Computed values

Within HSE06 (on a learned potential's structures, which DFT didn't relax again where its forces were small, with any size correction from that potential's own relaxations, and in HSE06's lattice), Ta2Sr3O8 [No. 15] is found to have a HSE06 migration barrier of interstitial Cu along the lowest-energy path of 1.274 eV.
AlInO3 [No. 194] was studied in a search for hops corrected in HSE06 (with a learned potential, which alone relaxed some or all structures), where its HSE06 migration barrier of interstitial Cu along the lowest-energy path equals 3.119 eV.
Within a search for hops corrected in HSE06 (with a learned potential, which alone relaxed some or all structures), LuWO4 [P2/c] is found to have a HSE06 migration barrier of interstitial Cu along the lowest-energy path of 0.648 eV.
TiGa4O8 [No. 12] was studied in HSE06 (on a learned potential's structures, which DFT didn't relax again where its forces were small, with any size correction from that potential's own relaxations, and in HSE06's lattice), where its HSE06 migration barrier of interstitial Cu along the lowest-energy path equals 0.142 eV.
Within a search for hops corrected in HSE06 (with a learned potential, which alone relaxed some or all structures), Ca2PtN2 [I4/mmm] is found to have a HSE06 migration barrier of interstitial Cu along the lowest-energy path of 0.215 eV.
La4Ti3O12 [R-3] (ion: Cu, by: interstitial, directions: 1) was studied in a search for hops corrected in HSE06 (with a learned potential, which alone relaxed some or all structures), where its HSE06 migration barrier of interstitial Cu along the lowest-energy path equals 1.818 eV.
Within HSE06 (on a learned potential's structures, which DFT didn't relax again where its forces were small, with any size correction from that potential's own relaxations, and in HSE06's lattice), NiGeTeO6 [P312] (ion: Cu, by: interstitial, directions: 1) (remark: here with no correction for the supercell's size) is found to have a HSE06 migration barrier of interstitial Cu along the lowest-energy path of 0.781 eV.
Within a search for hops corrected in HSE06 (with a learned potential, which alone relaxed some or all structures), HfC2N4 [No. 60] (remark: here with no correction for the supercell's size) is found to have a HSE06 migration barrier of interstitial Cu along the lowest-energy path of 0.578 eV.
gamma-FeNaO2 was studied in HSE06 (on a learned potential's structures, which DFT didn't relax again where its forces were small, with any size correction from that potential's own relaxations, and in HSE06's lattice), where its HSE06 migration barrier of interstitial Cu along the lowest-energy path equals 0.148 eV.
Sc2Ge2O7 [No. 14] was studied in a search for hops corrected in HSE06 (with a learned potential, which alone relaxed some or all structures) (remark: here with no correction for the supercell's size), where its HSE06 migration barrier of interstitial Cu along the lowest-energy path equals 0.953 eV.
HfZnN2 [No. 156] was studied in a search for hops corrected in HSE06 (with a learned potential, which alone relaxed some or all structures), where its HSE06 migration barrier of interstitial Cu along the lowest-energy path equals 0.775 eV.
Within a search for hops corrected in HSE06 (with a learned potential, which alone relaxed some or all structures), CaTeO4 [No. 13] (ion: Cu, by: interstitial, directions: 1) (remark: here with no correction for the supercell's size) is found to have a HSE06 migration barrier of interstitial Cu along the lowest-energy path of 0.227 eV.